Computed values

one-shot HSE06 on r2SCAN+rVV10 orbitals and geometries predicts that an unsupported 3-cation-layer (110) slab cleaved from ferroelectric o-HfO<sub>2</sub> (Pca21) (polar axis [001], no adsorbates) (remark: not checked against measurements; it may have no barrier to the lower form; only metastable) has a surface energy (mean of both faces) of 1.88 J m⁻² and a total energy relative to the bulk m-phase (P21/c) of 1501.4 meV per cation.
PBEsol on r2SCAN+rVV10 geometries gives a freestanding (011)-oriented monoclinic ZrO<sub>2</sub> (P21/c) thin film with a thickness of 3 cation layers (zero adsorbate coverage) (remark: not checked against measurements) a surface energy (mean of both faces) of 1.58 J m⁻², a total energy relative to the bulk m-phase (P21/c) of 1248.7 meV per cation and an absolute difference in E<sub>vac</sub> between the top and bottom surfaces of 0.60 eV.
PBEsol on r2SCAN+rVV10 geometries gives a freestanding (010)-oriented monoclinic Hf<sub>0.5</sub>Zr<sub>0.5</sub>O<sub>2</sub> (P21/c) thin film with a thickness of 6 cation layers (alternating Hf and Zr planes, -1.5% biaxial strain, clean surfaces) (remark: not checked against measurements) a surface energy (mean of both faces, relative to the equally strained crystal) of 1.37 J m⁻², a relative energy (unstrained monoclinic P21/c bulk taken as zero) of 379.8 meV per cation, a total energy of the uncleaved crystal at matching strain relative to that of undeformed monoclinic bulk (space group P21/c) of 11.6 meV per cation and an absolute difference in E<sub>vac</sub> between the top and bottom surfaces of 0.03 eV.
rev-vdW-DF2 gives the (100) surface of RhSi (Pnma) (outer planes as cut: Si/Rh2/Si/Si at depths of 0.0/1.0/2.1/2.8 Å, axes: 5.6 × 3.1 × 6.4 Å) (remark: not checked against measurements) a surface energy of 2.65 J m⁻².
RPBE on rescaled PBEsol geometries predicts that the (11 -1 1) face of Ir (iridium) (Fm-3m) (stepped surface with (100) terraces, unreconstructed) (remark: not checked against measurements) has a surface energy of 2.67 J m⁻².